Compound	System	Method	Remark	Result
O3 adsorbed on bare 4H-SiC(11-20)	coverage 0.93 per nm², reacted: split into 3 × O (on Si), 2 O-O bonds opened	RPBE-D3//r2SCAN+rVV10	the same calculation in r2SCAN+rVV10 missed its lab check; other products may be lower	reaction energy for chemisorption from the gas, with reaction at the surface (negative = exothermic) -9.07 eV
amorphous In-Zn-O with In:Zn = 1:1	In atom (bonded to 6 O; 3.52 Å from the defect) at interstitial H (charge -1; as H on metal; nearest metals Zn at 1.7 Å, Zn at 1.7 Å, Zn at 2.1 Å, In at 3.4 Å and Zn at 3.5 Å)	LAK on r2SCAN geometries	such values missed their lab check, which had only other elements; a learned potential made the glass; usually not the lowest form at this charge; includes a lasting rearrangement of the glass	C_Q(¹¹⁵In) 242 MHz
MoO2(acac)2 adsorbed on Mo(110) precovered with 1.7 acac per nm²	1.75 nm² cell, acac: acetylacetonate	RPBE//rev-vdW-DF2	the same calculation in rev-vdW-DF2 missed its lab check on clean surfaces; the search may have missed a lower arrangement of the layer	adsorption energy E_ads (negative = bound) -1.21 eV
gaseous AlBr3(py)	name: tribromo(pyridine)aluminium	binary-encounter-Bethe (BEB) theory on G0W0 levels//ωB97X-D3(BJ)	not checked against measurements	total electron ionization cross section at 10 eV 0.0254 Å²; total electron ionization cross section at 12 eV 1.83 Å²; total electron ionization cross section at 15 eV 6.12 Å²; total electron ionization cross section at 20 eV 12.7 Å²; total electron ionization cross section at 30 eV 21.4 Å²; total electron ionization cross section at 50 eV 27.7 Å²